Computed values

Q: What does optB88-vdW//r2SCAN+rVV10 give for the reaction O-H* + Hf(NMe2)4 → O-Hf(NMe2)3* + HNMe2 (Hf(NMe2)4 = tetrakis(dimethylamido)hafnium) at a full inhibitor layer of butyl(dimethylamino)dimethylsilane (bound by SiMe2(nBu)(NMe2) + H* → SiC6H15* + C2H7N; 2.5 per nm²) on amorphous HfO₂ with 6.7×10¹⁴ OH/cm² (in-plane cell area 1.19 nm²) (remark: not checked against measurements; a surface atom is drawn up, over an unknown barrier; an unconfirmed saddle; one patch of a glass that a learned potential made)?
A: The apparent activation energy relative to the separated reactants is 1.73 eV, the ΔE‡ (from the adsorbed state) is 2.81 eV and the inhibitor-induced shift in transition-state energy (inhibited minus uninhibited surface, each at its best site) is 3.75 eV.

Q: What does rev-vdW-DF2//r2SCAN+rVV10 give for the reaction Ta(NMe2)5 → Ta(NMe2)4* + NMe2* (Ta(NMe2)5 = pentakis(dimethylamido)tantalum) at a full inhibitor layer of butanethiol (bound by BuSH → C4H9S* + ½ H2; 6.1 per nm²), less one molecule per cell, on clean (110) facet of W (in-plane cell area 1.48 nm²) (remark: not checked against measurements; from a constrained structure, not a true saddle; the inhibitors move aside, over an unknown barrier; the reference layer relaxed to a lower form)?
A: The apparent activation energy relative to the separated reactants is 7.56 eV, the ΔE‡ (from the adsorbed state) is 8.14 eV and the inhibitor-induced shift in transition-state energy (inhibited minus uninhibited surface, each at its best site) is 9.60 eV.

Q: What does rev-vdW-DF2//r2SCAN+rVV10 give for the reaction Ru(EtCp)2 → C14H17Ru* + H* (by C-H scission; Ru(EtCp)2 = bis(ethylcyclopentadienyl)ruthenium) at a full inhibitor layer of 1-hexene (bound by BuCHCH2 → C6H11* + ½ H2; 4.4 per nm²) on clean (0001) facet of Ru (in-plane cell area 1.57 nm²) (remark: not checked against measurements)?
A: The apparent activation energy relative to the separated reactants is 1.66 eV, the ΔE‡ (from the adsorbed state) is 2.36 eV, the inhibitor-induced shift in transition-state energy (inhibited minus uninhibited surface, each at its best site) is 3.50 eV and the ΔEr for forming the adsorbed products from the non-interacting reactants is 1.00 eV.

Q: What does HSE06-D3(BJ)//r2SCAN+rVV10 give for the reaction Ru(acac)2(CO)2 → Ru(acac)2(CO)* + CO (Ru(acac)2(CO)2 = bis(acetylacetonato)dicarbonylruthenium) at a full inhibitor layer of acetic acid (bound by AcOH + OH* → C2H3O2* + H2O; 0.7 per nm²) on methyl-functionalized amorphous SiO₂ (model of SiOCH) with 2.8 Si-CH₃/nm² and 1.4 OH/nm² (in-plane cell area 1.45 nm²) (remark: not checked against measurements; one patch of a glass that a learned potential made; the slab may have a lower form)?
A: The apparent activation energy relative to the separated reactants is 0.93 eV, the inhibitor-induced shift in transition-state energy (inhibited minus uninhibited surface, each at its best site) is 0.42 eV, the ΔEr for forming the adsorbed products from the non-interacting reactants is 0.66 eV and the ΔE, separated reactants → separated products is 0.98 eV.

Q: What does rev-vdW-DF2//r2SCAN+rVV10 give for the reaction [C2H5S]* + Ru(EtCp)2 → EtCp* + [C2H5S]Ru(EtCp) (Ru(EtCp)2 = bis(ethylcyclopentadienyl)ruthenium) at a full inhibitor layer of diethyl sulfide (bound by Et2S → C2H5S* + C2H5*; 2.2 per nm²) on clean TiN(100) surface (in-plane cell area 1.78 nm²) (remark: not checked against measurements; an unconfirmed saddle)?
A: The apparent activation energy relative to the separated reactants is 0.85 eV and the ΔE‡ (from the adsorbed state) is 1.65 eV.

Q: What does optB88-vdW//r2SCAN+rVV10 give for the reaction [C6H6N]* + NiCp2 → C5H5* + [C6H6N]Ni(C5H5) (NiCp2 = bis(cyclopentadienyl)nickel) at a full inhibitor layer of aniline (bound by aniline → C6H6N* + ½ H2; 5.4 per nm²), less one molecule per cell, on bare Cu(111) (1.48 nm² cell) (remark: not checked against measurements; a higher saddle may lie on the way; a lower path may exist; an inhibitor lifts off the surface, over an unknown barrier; from a constrained structure, not a true saddle)?
A: The apparent activation energy relative to the separated reactants is 2.50 eV and the ΔE‡ (from the adsorbed state) is 3.23 eV.

Task: estimate the rev-vdW-DF2//r2SCAN+rVV10 result for the reaction MoO2Cl2 → MoO2Cl* + Cl* at a full inhibitor layer of butylphosphonic acid (bound by BuPO3H2 → PC4H10O3* + ½ H2; 5.4 per nm²) on clean (0001) facet of Co (in-plane cell area 1.47 nm²) (remark: not checked against measurements; from a constrained structure, not a true saddle; the inhibitors move aside, over an unknown barrier; the top may be a constrained point on the way into the layer).
Answer: apparent activation energy relative to the separated reactants 3.39 eV

Q: What does r2SCAN+rVV10 give for the reaction [C6H6N]* + HfCl4 → Cl* + [C6H6N]HfCl3 at a full inhibitor layer of aniline (bound by aniline → C6H6N* + H*; 2.7 per nm²) on pristine amorphous Al₂O₃ (in-plane cell area 1.11 nm²) (remark: not checked against measurements; from a constrained structure, not a true saddle; one patch of a glass that a learned potential made; the products lie above the transition state)?
A: The apparent activation energy relative to the separated reactants is -0.58 eV.

Task: estimate the ωB97M-V//r2SCAN+rVV10 result for the reaction N-H* + HfCl4 → N-HfCl3* + HCl at a full inhibitor layer of (3-aminopropyl)triethoxysilane (bound by APTES → SiC9H22NO3* + H*; 1.7 per nm²) on a-Si₃N₄ slab terminated by NH₂ (4.3 nm⁻²) and NH (4.3 nm⁻²) (in-plane cell area 1.16 nm²) (remark: not checked against measurements; its edge-sharing tetrahedra may be unusually reactive; one patch of a glass that a learned potential made; the reference layer relaxed to a lower form; the slab has a lower form).
Answer: apparent activation energy relative to the separated reactants -0.53 eV, ΔE‡ (from the adsorbed state) 1.43 eV and inhibitor-induced shift in transition-state energy (inhibited minus uninhibited surface, each at its best site) 0.80 eV